First-principles data

1. bare Si(100) p(2×2) surface with tilted dimers, surface Si atom (bonded to 3 Si, and to S of the adsorbate; 0.4 Å below the adsorbate-free surface's top heavy atom) beside intact adsorbed COS, adsorption density 0.85 nm⁻²: r²SCAN on r²SCAN+rVV10 geometries (remark: partly dissociated, with a bond stretched by over 18%) atoms-in-molecules (AIM) charge on Si in the ground state 0.55 e, Bader atomic charge q(Si) in the core-hole final state, hole charge counted -0.82 e